First-principles data

Compound  Symmetry  System  Method  Result
ZrGaAl2  No. 139  -  r2SCAN-L  average DOS within approximately ±0.2 eV of the Fermi level 0.308 states/eV per atom; mean Fermi speed 6.774 10⁵ m/s
SrPdAg  No. 187  -  r2SCAN  average DOS within approximately ±0.2 eV of the Fermi level 0.302 states/eV per atom; mean Fermi speed 8.738 10⁵ m/s; ħω_p (directional average) 4.894 eV; in-plane Drude plasma frequency 5.442 eV; free-carrier plasma energy in the c direction 3.553 eV; ⟨ρλ⟩ (orientational average) 17.68 10⁻¹⁶ Ω m²
Fe4Al3  I4/mmm  -  PBEsol  average DOS within approximately ±0.2 eV of the Fermi level 0.681 states/eV per atom; electron spin polarization in an energy window around E_F -20.27 %; G_VRH 68.91 GPa; E_VRH 176.3 GPa; stiffness matrix element C11 168.1 GPa; stiffness matrix element C12 95.87 GPa
TaMoZnPt  No. 47  -  r2SCAN  average DOS within approximately ±0.2 eV of the Fermi level 0.713 states/eV per atom; mean Fermi speed 4.071 10⁵ m/s; ħω_p (directional average) 5.232 eV; ⟨ρλ⟩ (orientational average) 9.445 10⁻¹⁶ Ω m²
HfTiZnIn  No. 99  +2.4% biaxial strain in the (001) plane, other dimensions held  LDA  average DOS within approximately ±0.2 eV of the Fermi level 1.005 states/eV per atom; mean Fermi speed 2.410 10⁵ m/s; strain energy 15.14 meV atom⁻¹; mean in-plane stress σ_∥ (positive = tensile) 5.779 GPa
CaLaIn4  No. 44  -3% uniaxial strain along [100], other dimensions held  r2SCAN  average DOS within approximately ±0.2 eV of the Fermi level 0.494 states/eV per atom; strain energy 8.067 meV atom⁻¹; σ (uniaxial, tension positive) -3.190 GPa
Mo2Si  I4/mcm  -  PBEsol  average DOS within approximately ±0.2 eV of the Fermi level 0.772 states/eV per atom; ħω_p (directional average) 4.908 eV; in-plane Drude plasma frequency 4.127 eV; free-carrier plasma energy in the c direction 6.180 eV; ⟨ρλ⟩ (orientational average) 9.110 10⁻¹⁶ Ω m²; ab-plane ρ × λ 12.53 10⁻¹⁶ Ω m²
TaGe2  No. 180  at 20 GPa  HSE12s  average DOS within approximately ±0.2 eV of the Fermi level 0.300 states/eV per atom
Ni3Sn-type Ti3In  -  -  r2SCAN-L  average DOS within approximately ±0.2 eV of the Fermi level 0.915 states/eV per atom
Sn2Zn2SeTe3  R3m  -  rVV10  average DOS within approximately ±0.2 eV of the Fermi level 0.090 states/eV per atom
Pt5Pb  No. 65  -  WC  average DOS within approximately ±0.2 eV of the Fermi level 0.943 states/eV per atom
δ-AuSn  No. 194  +1% uniaxial strain along [0001]  HSE12  average DOS within approximately ±0.2 eV of the Fermi level 0.311 states/eV per atom; mean Fermi speed 11.93 10⁵ m/s; strain energy 0.813 meV atom⁻¹; σ (uniaxial, tension positive) 1.257 GPa